## Mn2PBr [R3m]
LDA results
remark: doubtful
DOS near E_F (about ±0.2 eV): 0.655 states/eV per atom
near-E_F spin polarization: -2.88 %